When Lu5Si3 deposited on AlN(000-1) is calculated with r²SCAN with HSE06 band edges (remark: this method failed its lab check), the electron barrier is 2.26 eV and the hole barrier is 3.35 eV. When a tetragonal AgGaS2(103)/tetragonal AgAlSe2(103) junction is calculated with r²SCAN+rVV10 with HSE06 band edges (remark: not checked against measurements), the valence offset (film less substrate) is -0.12 eV and the conduction offset (film less substrate) is -0.17 eV. We ran r²SCAN+rVV10 with HSE06 band edges on an orthorhombic SrBi2Ta2O9(100)/cubic Ge(100) junction and found that its valence offset (film less substrate) is -3.25 eV and its conduction offset (film less substrate) is -0.19 eV. We ran r²SCAN with HSE06 band edges on Ag deposited on BP(001) (remark: this method failed a lab check: a barrier's change between two contacts on one III–V crystal; this method failed a lab check: a barrier's change between two nitrides or other such compounds on Si or Ge) and found that its electron barrier is 1.27 eV and its hole barrier is 0.68 eV. When In0.5Ga0.5As0.625Sb0.375/GaSb on GaSb(001) is calculated with HSE06 with spin–orbit coupling, the electron barrier from the first layer into the second is 0.622 eV, the hole barrier from the first layer into the second is -0.249 eV, the calculated first layer's gap is 0.216 eV and the calculated second layer's gap is 0.589 eV. When Nb3Au2 deposited on Ge(111) is calculated with r²SCAN with HSE06 band edges (remark: this method failed its lab check), the electron barrier is 0.52 eV and the hole barrier is 0.14 eV. We ran r²SCAN+rVV10 on an orthorhombic PdSi(011)/cubic YZn(100) junction and found that its work of separation is 3.08 J/m², its shortest distance across is 2.80 Å and its contact potential is 1.77 eV. When Ti3Pd5 deposited on diamond(111) is calculated with r²SCAN with HSE06 band edges (remark: this method failed its lab check), the electron barrier is 3.75 eV and the hole barrier is 1.55 eV. When Mg in place of Ga at the interface of Ag(110) on GaAs(110) (2.2×10¹⁴ per cm²) is calculated with r2SCAN (remark: an idealized interface; this method failed its lab check on Si and Ge), the shift of the electron barrier (doped less clean) is 0.14 eV. When a hexagonal La(0001)/cubic YPt3(111) junction is calculated with r²SCAN+rVV10, the work of separation is 3.30 J/m², the shortest distance across is 2.69 Å and the contact potential is -1.00 eV. When Pnnm FeP2(010) on Pm-3m Ca3SnO(110) is calculated with r²SCAN+rVV10 with HSE06 band edges, the valence offset (film less substrate) is -1.46 eV and the conduction offset (film less substrate) is -0.09 eV. When a trigonal AlPO4(0001)/tetragonal SeO2(100) junction is calculated with r²SCAN+rVV10 with HSE06 band edges, the valence offset (film less substrate) is 2.04 eV and the conduction offset (film less substrate) is 4.86 eV. When ErPt2 on CdSe(0001) is calculated with r2SCAN, the interface energy is 0.18 J/m². We ran HSE06 on Pd substituting for Ni at the NiSi(010)/Si(001) interface (1.69×10¹⁴/cm²) (remark: an idealized interface; the same calculation in r2SCAN failed its lab check) and found that its segregation energy (from the interior of NiSi) is -0.39 eV and its shift of the electron barrier (doped less clean) is 0.00 eV. When Rh2Sb deposited on 3C-SiC(001) is calculated with r²SCAN with HSE06 band edges (remark: this method failed its lab check), the electron barrier is 0.84 eV and the hole barrier is 1.38 eV. We ran HSE06 on Se in place of Si at the interface of C49-TiSi2(021) on Si(110) (1.19×10¹⁴ per cm²) (remark: another sort of site lies lower; the contact is strongly strained; an idealized interface; the same calculation in r2SCAN failed its lab check) and found that its segregation energy (from the interior of Si) is -2.33 eV, its segregation energy (from the interior of C49-TiSi2) is -1.52 eV and its partition energy (inside C49-TiSi2 less inside Si) is -0.81 eV. When a Mo3Ru gate on a-HfO2 is calculated with r²SCAN with HSE06 band edges (remark: a learned potential made the glass; doubtful), the hole barrier is 3.979 eV. We ran r2SCAN on a Cu3Au gate on a-HfSiO4 (remark: a learned potential made the glass; this method failed a lab check: effective work function on HfO₂) and found that its effective work function is 4.458 eV. When an AgMg(110) coating on WB(110) is calculated with r²SCAN+rVV10, the work of separation is 2.41 J/m², the work of adhesion (at most twice the metal's surface energy) is 2.18 J/m², the contact angle is 0 degrees and the spacing is 2.06 Å. When a tetragonal AgInSe2(101)/tetragonal AgAlTe2(101) junction, lattice match 2 is calculated with HSE06 (remark: not checked against measurements), the valence offset (film less substrate) is -0.41 eV and the conduction offset (film less substrate) is -1.49 eV. We ran r2SCAN on AgZn deposited on β-Ga2O3(001) and found that its interface energy is 0.95 J/m². When a tetragonal LaOBr(001)/cubic Ag(100) junction is calculated with r²SCAN+rVV10 (remark: carriers leaked into the film; an idealized interface; this method failed its lab check), the inverse interface capacitance with frozen ions is 0.8 m²/F and the added equivalent oxide thickness with frozen ions is 0.3 Å. We ran r²SCAN with HSE06 band edges on a crystalline TaZrC2 gate on a-Al2O3, interfacial oxygen 4.5 nm⁻² (remark: a learned potential made the glass; doubtful) and found that its hole barrier is 4.358 eV. We ran r²SCAN+rVV10 on a CoAl(110) coating on Co-terminated CoSi(111) and found that its work of separation is 3.37 J/m², its work of adhesion (at most twice the metal's surface energy) is 3.37 J/m², its contact angle is 75 degrees and its spacing is 1.65 Å. When a film of orthorhombic Ni2Si(100) on orthorhombic LiB3O5(100) is calculated with r²SCAN+rVV10 with HSE06 band edges (remark: this method failed a lab check: a barrier's change between two metals on one substrate), the electron barrier is 3.97 eV and the hole barrier is 4.45 eV. We ran r²SCAN+rVV10 with HSE06 band edges on a trigonal BaZnO2(01-12)/tetragonal Mg2NF(001) junction and found that its valence offset (film less substrate) is -1.23 eV and its conduction offset (film less substrate) is -0.92 eV. We ran r²SCAN+rVV10 with HSE06 band edges on P4/nmm LaOF(100) on Ia-3 Pr2O3(110) (remark: 4f levels left out) and found that its valence offset (film less substrate) is -0.18 eV and its conduction offset (film less substrate) is 1.17 eV. When an orthorhombic YGe(010)/trigonal Mg4Nb2O9(0001) junction is calculated with r²SCAN+rVV10, the shortest distance across is 2.35 Å and the interface dipole is 1.01 eV. We ran r2SCAN on amorphous SiO2/largely crystalline HfO2 with an oxide layer of 75% Sc and 25% Ta (remark: a learned potential made the glass) and found that its threshold shift is -0.131 V, its added thickness is 2.433 Å and its energy per cation from its crystalline oxide is 0.223 eV. We ran r²SCAN+rVV10 on an In(101) coating on MgTiO3(0001) (remark: this method failed a lab check: a work of adhesion's change between two substrates) and found that its work of separation is 0.65 J/m², its work of adhesion (at most twice the metal's surface energy) is 0.65 J/m² and its contact angle is 75 degrees. We ran r²SCAN+rVV10 on an orthorhombic ZrSi2(001)/tetragonal HfSiO4(110) junction and found that its shortest distance across is 1.82 Å and its interface dipole is 0.30 eV. When an Ag(001) coating on MoSi2(101) is calculated with r²SCAN+rVV10, the work of separation is 2.40 J/m², the work of adhesion (at most twice the metal's surface energy) is 2.40 J/m², the contact angle is 31 degrees and the spacing is 1.93 Å.